ZrO2 in the tetragonal P42/nmc structure with Ca replacing 6.25% of the cations, charge-balanced by vacancies on 3.12% of the O sites, Zr30Ca2O62 SQS supercell, one configuration, matched to the polar phase's (111) plane at -2% biaxial strain, own lowest-energy orientation; r2SCAN+rVV10 (remark: this method missed its lab check; the tetragonal cell is distorted, and is tetragonal only on average); energy relative to the antipolar Pbca film: -29.1 meV per formula unit